Simulation summary

Pca2_1 HfO2 (001) slab in vacuum (6 cation layers), polar c axis, 1 O replaced by NH per 26 Å² cell on each surface, faces labeled by the as-cut polarization / LDA on r²SCAN+rVV10 geometries (remark: not checked against measurements) / bulk energy difference ΔE, parent phase minus monoclinic (P21/c) phase: 48.6 meV per cation
a free-standing (001) film of 6 cation layers cut from polar orthorhombic (Pca21) ZrO2, polar axis c, with 1 × (O replaced by 2 Cl) on each face per 27 Å² cell, faces named by its polarization as cut / LDA on r²SCAN+rVV10 geometries (remark: not checked against measurements) / bulk energy difference ΔE, parent phase minus monoclinic (P21/c) phase: 40.1 meV per cation